Calculated properties

With Eliashberg theory (on r²SCAN's linear response, with PBEsol's spin-orbit correction), we obtain for TiTa$_3$ (R3m, no. 160) (spin-orbit: if heavy) a T$_c$ (isotropic Migdal–Eliashberg) of 11.8 K, a r2SCAN superconducting critical temperature from the anisotropic Eliashberg equations with any spin–orbit coupling (SOC) correction applied of 11.9 K, an electron-phonon coupling constant λ of 1.19, a logarithmic moment ω$_{log}$ of the Eliashberg spectral function at the r2SCAN level, after any spin-orbit correction of 12.6 meV, a r2SCAN electronic specific heat coefficient γ, including any spin-orbit correction of 28.09 mJ/(mol K²) and a London magnetic penetration depth of the defect-free crystal (r2SCAN plus any SOC correction) of 75 nm. Calculations on TaCrB$_2$ (Amm2, no. 38) with r2SCAN yield a volume of 9.8 Å³ per atom. Calculations on LaNiGa2 (Cmmm) with r2SCAN yield a shear modulus of 49 GPa and an elastic modulus of 124 GPa. Calculations on the (100) surface of HfNb2Sn (P42/mmc) with PBEsol yield a specific surface energy of 2.05 J/m².